Calculated properties

With DFT-PBEsol, we obtain for the band of the bend of OH bonded to Hf and Si (mixed with the Si-O stretch of O bonded to Hf and Si; the higher in wavenumber of 2 such; one mode per cell) at the reacting site after the step O-H* + HfCl4 → O-HfCl3* + HCl on α-quartz SiO$_{2}$(10$\bar{1}$0) with 7.6 vicinal SiOH/nm² (supercell cross-section 1.3 nm²) (remark: not checked against measurements; the product may have lower forms) an infrared intensity (per cell, field normal to the surface) of 200 km/mol.